Simulation summary

## amorphous In-Ga-Zn oxide (In:Ga:Zn = 1:3:6), H atom (neighbours Ga at 1.59 Å (which has 3 O), Zn at 2.05 Å (4 O); nearest O at 2.51 and 2.65 Å) at an O vacancy holding one H (charge +1; as H on metal; the missing O was bonded to 2 Ga and 2 Zn; nearest metals Ga at 1.8 Å, Ga at 2.3 Å, Zn at 2.3 Å, Zn at 2.5 Å and Zn at 3.2 Å)
LAK on r2SCAN geometries results
remark: such values missed their lab check, which had only other elements; a learned potential made the glass
²H quadrupole coupling C_Q (eQV_zz/h): 0.072 MHz
quadrupolar asymmetry parameter η_Q: 0.22

## amorphous indium gallium zinc oxide with an atomic ratio of In:Ga:Zn = 1:2:1, H atom (of a hydroxyl; nearest O at 0.977 and 2.11 Å; its O has Ga at 1.87 Å (which has 4 O), In at 2.21 Å (6 O), Zn at 2.30 Å (5 O)) at interstitial H (charge +1; as a hydroxyl; nearest metals Ga at 2.4 Å, Zn at 2.7 Å, In at 2.7 Å, Ga at 2.8 Å and In at 3.0 Å)
r²SCAN results
remark: such values missed their lab check, which had only other elements; a learned potential made the glass
²H quadrupole coupling C_Q (eQV_zz/h): 0.261 MHz
quadrupolar asymmetry parameter η_Q: 0.06

## amorphous indium gallium zinc oxide with an atomic ratio of In:Ga:Zn = 2:1:2, H atom (neighbours Zn at 1.64 Å (which has 3 O), In at 2.05 Å (4 O); nearest O at 2.51 and 2.68 Å) at interstitial H (charge -1; as H on metal; nearest metals Zn at 1.6 Å, In at 2.0 Å, Zn at 2.8 Å, Zn at 3.5 Å and Zn at 3.6 Å)
LAK on r2SCAN geometries results
remark: such values missed their lab check, which had only other elements; a learned potential made the glass; usually not the lowest form at this charge
²H quadrupole coupling C_Q (eQV_zz/h): 0.045 MHz
quadrupolar asymmetry parameter η_Q: 0.70

## amorphous InGaZnO4 of low density (5.53 g/cm³), H atom (of a hydroxyl; nearest O at 0.967 and 2.45 Å; its O has Zn at 2.05 Å (which has 5 O), In at 2.22 Å (6 O), In at 2.25 Å (6 O)) at interstitial H (charge +1; as a hydroxyl; nearest metals Zn at 2.6 Å, In at 2.7 Å, In at 2.8 Å, Ga at 3.2 Å and Ga at 3.2 Å)
LAK on r2SCAN geometries results
remark: such values missed their lab check, which had only other elements; a learned potential made the glass; includes a lasting rearrangement of the glass
²H quadrupole coupling C_Q (eQV_zz/h): 0.299 MHz
quadrupolar asymmetry parameter η_Q: 0.01

## amorphous In-Ga-Zn oxide (In:Ga:Zn = 4:2:3), H atom (neighbours Zn at 1.57 Å (which has 3 O), In at 2.14 Å (5 O); nearest O at 2.51 and 2.57 Å) at interstitial H (charge -1; as H on metal; nearest metals Zn at 1.6 Å, In at 2.1 Å, In at 2.9 Å, In at 3.0 Å and In at 3.1 Å)
r²SCAN results
remark: such values missed their lab check, which had only other elements; a learned potential made the glass; usually not the lowest form at this charge
²H quadrupole coupling C_Q (eQV_zz/h): 0.068 MHz
quadrupolar asymmetry parameter η_Q: 0.30

## amorphous indium gallium zinc oxide with an atomic ratio of In:Ga:Zn = 1:1:2, H atom (neighbours Zn at 1.72 Å (which has 3 O), In at 2.02 Å (5 O); nearest O at 2.49 and 2.64 Å) at an O vacancy holding one H (charge -1; as H on metal; the missing O was bonded to 2 In and 2 Zn; nearest metals In at 1.7 Å, Zn at 1.9 Å, Zn at 2.0 Å, Zn at 2.6 Å and Zn at 3.3 Å)
LAK on r2SCAN geometries results
remark: such values missed their lab check, which had only other elements; a learned potential made the glass; it may ionize in a larger cell; metals trap two of the electrons, and in HSE06 such forms are almost never as stable as charge +1; includes a lasting rearrangement of the glass
²H quadrupole coupling C_Q (eQV_zz/h): 0.058 MHz
quadrupolar asymmetry parameter η_Q: 0.15

## amorphous indium gallium zinc oxide with an atomic ratio of In:Ga:Zn = 2:1:1, H atom (neighbours Ga at 1.54 Å (which has 3 O), In at 2.32 Å (6 O); nearest O at 2.41 and 2.46 Å) at interstitial H (charge -1; as H on metal; nearest metals Ga at 1.5 Å, In at 2.3 Å, In at 2.9 Å, In at 3.1 Å and In at 3.3 Å)
r²SCAN results
remark: such values missed their lab check, which had only other elements; a learned potential made the glass; usually not the lowest form at this charge; includes a lasting rearrangement of the glass
²H quadrupole coupling C_Q (eQV_zz/h): 0.083 MHz
quadrupolar asymmetry parameter η_Q: 0.17

## non-crystalline In-Ga oxide of metal composition In:Ga = 1:2, H atom (neighbours Ga at 1.63 Å (which has 4 O), Ga at 1.84 Å (5 O); nearest O at 2.43 and 2.49 Å) at an O vacancy holding one H (charge -1; as H on metal; the missing O was bonded to 2 In and 2 Ga; nearest metals Ga at 1.9 Å, Ga at 2.4 Å, In at 2.5 Å, In at 2.6 Å and In at 2.7 Å)
r²SCAN results
remark: such values missed their lab check, which had only other elements; a learned potential made the glass; metals trap two of the electrons, and in HSE06 such forms are almost never as stable as charge +1
²H quadrupole coupling C_Q (eQV_zz/h): 0.082 MHz
quadrupolar asymmetry parameter η_Q: 0.10

## non-crystalline Ga-Zn oxide of metal composition Ga:Zn = 2:1, H atom (of a hydroxyl; nearest O at 1.001 and 1.59 Å; its O has Ga at 1.86 Å (which has 4 O), Zn at 1.93 Å (4 O)) at interstitial H (charge +1; as a hydroxyl; nearest metals Zn at 2.3 Å, Ga at 2.4 Å, Zn at 2.6 Å, Zn at 2.8 Å and Ga at 3.1 Å)
HSE06 on r2SCAN geometries results
remark: such values missed their lab check, which had only other elements; a learned potential made the glass
²H quadrupole coupling C_Q (eQV_zz/h): 0.185 MHz
quadrupolar asymmetry parameter η_Q: 0.13

## amorphous indium gallium zinc oxide with an atomic ratio of In:Ga:Zn = 5:1:3, H atom (of a hydroxyl; nearest O at 1.002 and 1.69 Å; its O has In at 2.09 Å (which has 6 O), In at 2.15 Å (6 O)) at interstitial H (charge +1; as a hydroxyl; nearest metals In at 2.5 Å, In at 2.5 Å, In at 3.0 Å, In at 3.0 Å and In at 3.0 Å)
r²SCAN results
remark: such values missed their lab check, which had only other elements; a learned potential made the glass
²H quadrupole coupling C_Q (eQV_zz/h): 0.190 MHz
quadrupolar asymmetry parameter η_Q: 0.12

## amorphous indium gallium zinc oxide with an atomic ratio of In:Ga:Zn = 3:1:1, H atom (of a hydroxyl; nearest O at 0.968 and 2.37 Å; its O has In at 2.14 Å (which has 6 O), In at 2.17 Å (6 O)) at interstitial H (charge -1; as a hydroxyl; nearest metals In at 2.7 Å, In at 2.8 Å, In at 2.9 Å, Ga at 2.9 Å and Zn at 3.1 Å)
HSE06 on r2SCAN geometries results
remark: such values missed their lab check, which had only other elements; a learned potential made the glass; it may ionize in a larger cell; metals trap two of the electrons, and in HSE06 such forms are almost never as stable as charge +1; includes a lasting rearrangement of the glass
²H quadrupole coupling C_Q (eQV_zz/h): 0.295 MHz
quadrupolar asymmetry parameter η_Q: 0.04

## non-crystalline In-Ga oxide of metal composition In:Ga = 1:1, H atom (neighbours In at 1.89 Å (which has 4 O), In at 1.96 Å (5 O); nearest O at 2.55 and 2.56 Å) at interstitial H (charge -1; as H on metal; nearest metals In at 1.9 Å, In at 2.0 Å, Ga at 2.6 Å, In at 2.9 Å and Ga at 3.4 Å)
HSE06 on r2SCAN geometries results
remark: such values missed their lab check, which had only other elements; a learned potential made the glass; usually not the lowest form at this charge; includes a lasting rearrangement of the glass
²H quadrupole coupling C_Q (eQV_zz/h): 0.061 MHz
quadrupolar asymmetry parameter η_Q: 0.04

## amorphous indium gallium zinc oxide with an atomic ratio of In:Ga:Zn = 1:3:2, H atom (neighbours Ga at 1.80 Å (which has 4 O), In at 2.04 Å (5 O), In at 2.25 Å (4 O); nearest O at 2.38 and 2.40 Å) at an O vacancy holding one H (charge +1; as H on metal; the missing O was bonded to 2 In and 1 Ga; nearest metals Ga at 1.8 Å, In at 2.1 Å, In at 2.2 Å, Ga at 3.1 Å and Ga at 3.2 Å)
LAK on r2SCAN geometries results
remark: such values missed their lab check, which had only other elements; a learned potential made the glass
²H quadrupole coupling C_Q (eQV_zz/h): -0.033 MHz
quadrupolar asymmetry parameter η_Q: 0.49

## non-crystalline Ga-Zn oxide of metal composition Ga:Zn = 5:1, H atom (of a hydroxyl; nearest O at 0.970 and 2.34 Å; its O has Ga at 1.89 Å (which has 5 O), Ga at 1.94 Å (3 O)) at interstitial H (charge -1; as a hydroxyl; nearest metals Ga at 2.4 Å, Ga at 2.4 Å, Zn at 2.9 Å, Ga at 2.9 Å and Ga at 3.3 Å)
LAK on r2SCAN geometries results
remark: such values missed their lab check, which had only other elements; a learned potential made the glass; metals trap two of the electrons, and in HSE06 such forms are almost never as stable as charge +1
²H quadrupole coupling C_Q (eQV_zz/h): 0.287 MHz
quadrupolar asymmetry parameter η_Q: 0.08

## non-crystalline In-Zn oxide of metal composition In:Zn = 1:1, H atom (neighbours In at 1.80 Å (which has 4 O); nearest O at 2.47 and 2.69 Å) at interstitial H (charge -1; as H on metal; nearest metals In at 1.8 Å, Zn at 2.3 Å, Zn at 2.7 Å, Zn at 2.9 Å and Zn at 3.0 Å)
r²SCAN results
remark: such values missed their lab check, which had only other elements; a learned potential made the glass; usually not the lowest form at this charge; includes a lasting rearrangement of the glass
²H quadrupole coupling C_Q (eQV_zz/h): 0.050 MHz
quadrupolar asymmetry parameter η_Q: 0.02